Calculated properties

transition-state theory on ωB97M-V//r2SCAN+rVV10 with a CCSD(T) cluster correction predicts that the reaction O-H* + O-Sb(NMe2)2* → (O)2Sb(NMe2)* + HNMe2 (later ligand exchange; following O-H* + Sb(NMe2)3 → O-Sb(NMe2)2* + HNMe2; the grafted Sb is bonded to one O of the surface) on a-SiO2 surface, OH coverage 4.1 nm⁻² (surface supercell of 1.45 nm²) (remark: r2SCAN+rVV10 missed its lab check on barriers; may be largely strain; one patch of a glass that a learned potential made; the products lie above the transition state) has a log10 of k in 1/s for the activated step at a temperature of 100 °C of 9.2, a log10 of k in 1/s for the activated step at a temperature of 200 °C of 9.8, a log10 of k in 1/s for the activated step at a temperature of 300 °C of 10.2 and a log10 of k in 1/s for the activated step at a temperature of 400 °C of 10.5.

RPBE ΔSCF on r2SCAN+rVV10 geometries predicts that an N atom (in C9H24HfN3; bonded to 2 C and Hf, and to Mo of the surface) of reacted Hf(NEtMe)4 (split into C9H24HfN3 (on Mo and O) and C3H8N (on Mo)) on Mo(110), with half a layer of O in threefold hollows (2×1) (coverage 0.55 per nm²) (remark: its lab check passed, but had no case like this; other products may be lower) has an EB(N 1s) (EF = 0, calibrated to one experimental line) of 398.13 eV.

RPBE//r2SCAN+rVV10 predicts that the etch step (*N)2SiF2 + HF(g) → (*N)SiF3 + *NH (HF breaking the Si-N back bond, with a neighbouring group of the surface as the proton's relay; once the site has reacted with 1 HF) on amorphous Si3N4 functionalized with NH2 (4.3/nm²) and NH (4.3/nm²) (1.16 nm² slab cell, reaction at the Si with starting bonds of 1.59 and 1.61 Å to F and 1.73 and 1.75 Å to N, of which the 1.73 Å one is cleaved) (remark: not checked against measurements; a proton is already shared or passed in the adsorbed state; one patch of a glass that a learned potential made; one site of one small amorphous model; the surface is metastable, as it has a lower form) has a ΔE_ads prior to reaction (< 0 when bound) of -0.36 eV.

DFT (r2SCAN) predicts that a substrate-free layer, 1.37 nm thick, parallel to the (112) plane of TiAl3 [No. 139] (TiAl3-type structure, 6 atomic layers, 300 K, conduction along [1-10]) (remark: not checked against measurements; magnetic here, unlike the bulk, perhaps spuriously; functionals differ widely on its moments) has a ballistic Landauer conductance per width of 5.07 G₀/nm, a ballistic conductance normalised to cross-sectional area of 0.286 ×10¹⁵ S/m², a per-area ballistic conductance ratio (G/A)/(G/A)_bulk of 0.580, a bulk-normalized conductivity (CRTA, same τ as bulk) of 0.273 and a majority-spin fraction of the ballistic conductance of 43 %.

hybrid DFT (HSE06) predicts that the lanthanum-nitrogen pair (La_Zr–N_O) in zircon (ZrSiO4) (charge 0, spin 1, about Cs symmetry, nucleus: La with 7 O at 2.30 to 2.47 Å and 1 N at 2.67 Å, part of the defect, 2.67 Å from the atom with the most spin) (remark: the ground state is unsure; the isotropic part lacks core polarization) has a ¹³⁹La Fermi contact hyperfine coupling of 15.2 MHz and an axial component T of the ¹³⁹La A-tensor (A∥ = a_iso + 2T) of 18.0 MHz.

transition-state theory on r2SCAN+rVV10 predicts that the reaction Si-N + H2S → Si-SH + H-N of one molecule with one Si-N bond in non-crystalline Si2N2O (one typical 1.69 Å Si–N bond, bonded neighbours: 3 N and 1 O for the target Si, 3 Si for the outgoing N, whose back-bonds lie at 121° and 139° to the bond) (remark: not checked against measurements; a learned potential made the glass; other bonds change too; the attacked bond doesn't fully break; no tunnelling or back reaction) has a log10 prefactor (s⁻¹, incl. ZPE term, 900 °C) of 13.6.

HISS predicts that tantalum at the gallium position (Ta_Ga) in GaP (spin state with total moment 1 μB for defect charge +1 and 2 μB for defect charge 0) (remark: this method missed its lab check) has an E(+/0) - E_VBM of 0.93 eV and an E_CBM - E(+/0) of 1.61 eV.

RPBE on r2SCAN geometries predicts that iridium impurity atoms dissolved in Ti [No. 194] (remark: the same calculation in r2SCAN missed its lab check on differences between solutes; this route is in doubt) has an equilibrium activation energy for diffusion by the vacancy mechanism, relative to its most stable site of 2.69 eV.

HSE06 ΔSCF on r2SCAN+rVV10 geometries gives a surface Ge atom (bonded to 3 Ge, and to C of the adsorbate; level with the adsorbate-free surface's top heavy atom) beside the adsorbed product of the step Ge-H* + ZnEt2 → Ge-Et* + ZnHEt on H-covered Ge(100)-p(2×1) with all dimers doubly occupied (one H per dimer Ge) (0.78 nm⁻² coverage) (remark: a 3p hole stands in for the 3d one; the product may have lower forms) a Ge 3d5/2 BE (vs. E_vac of the adsorbate-free surface, one-point calibration to experiment) of 33.78 eV and a ΔBE(Ge 3d5/2) vs. the substrate peak of 0.07 eV.

PBE0-D4//rev-vdW-DF2 gives the sublimation Al2(C6H15OSi)4H2(s) → Al2(C6H15OSi)4H2(g) (C6H15OSi has SMILES CC(C)(C)[Si](C)(C)[O-]) (molecular crystal, space group Pbcn, 4 formula units per primitive cell) (remark: the same calculation in rev-vdW-DF2 missed its lab check on differences between like compounds) an electronic energy change on sublimation (no vibrational terms) of 132.7 kJ/mol, an approximate solid-to-gas enthalpy change at 298 K (static energy change − 2RT) of 127.7 kJ/mol and a D4 dispersion contribution to the static sublimation energy of 154.7 kJ/mol.

harmonic transition-state theory on RPBE//rev-vdW-DF2 gives the conversion of Al(CH3CH(CH2)CH3)2* and RuF5* into Al(CH3CH(CH2)CH3)2F* and RuF4* on aluminum/ruthenium-terminated RuAl(110) (remark: a lower minimum lies just before the saddle) a log10 of the forward rate constant in s⁻¹ at 200 °C, per site at unit coverages of 10.6, a log10 of the forward rate constant in s⁻¹ at 300 °C, per site at unit coverages of 11.0 and a log10 of the forward rate constant in s⁻¹ at 400 °C, per site at unit coverages of 11.3.

r2SCAN ΔSCF gives the aluminum-silicon pair (Al_Ge–Si_Ge) in rutile GeO2 [No. 136] (charge -1, atom: O with 1 Si at 1.76 Å, 1 Ge at 1.88 Å and 1 Al at 1.89 Å, 1.8 Å from the defect) (remark: such values missed their lab check) a ΔBE(O 1s) vs. defect-free bulk of -0.62 eV, an O 1s initial-state CLS vs. defect-free bulk of -1.02 eV and a ΔEB(O 1s) due to final-state effects (vs. the pristine host) of 0.40 eV.

DFT (r2SCAN) predicts that layered hexagonal (held flat) AlN with C on 4.17% of the anion sites and O on 4.17% of the anion sites (stress-free, Al48C2N44O2 cell) (remark: not checked against measurements) has an energy referenced to the wurtzite polymorph of 212.8 meV per formula unit.

DD-PBE0 on HSE06 geometries predicts that osmium at the aluminum position (Os_Al) in AlN (charge +2, spin 1/2, about Cs symmetry, nucleus: Al with 4 N at 1.85 to 1.98 Å, 2.99 Å from the atom with the most spin, mean of 2 alike) has a ²⁷Al quadrupolar coupling constant of 11.7 MHz and a Voronoi atomic spin population ρ of 0.010 electrons.

transition-state theory on r2SCAN+rVV10 gives the reaction C2H5* → H* + C2H4(g) (β-hydride elimination; the group's β H atom goes to the Si atom that bore the alkyl) at the two atoms of one dimer (Si-C2H5 and Si-H) on 3C-SiC(001)-2×1, otherwise covered with H (surface supercell of 1.52 nm²) (remark: not checked against measurements; a lower path may exist; other bonds change too) a log10 of k in 1/s for the activated step at a temperature of 1100 °C of 0.2, a log10 of k in 1/s for the activated step at a temperature of 1350 °C of 2.2 and a log10 of k in 1/s for the activated step at a temperature of 1600 °C of 3.7.

r2SCAN+rVV10 predicts that the band of the symmetric Ta-C stretch of CH bonded to two C and two Ta (mixed with the skeletal bend at CH bonded to two C and two Ta; the higher in wavenumber of 2 such; one mode per cell) at the reacting site after the step RuCp2 → Ru(C5H5)* + C5H5* on bare (110)-oriented Ta (simulation cell of 1.2 nm²) (remark: such values missed their lab check in r2SCAN+rVV10; the product may have lower forms) has a harmonic frequency of 402 cm-1 and a harmonic wavenumber with deuterium substituted for hydrogen of 389 cm-1.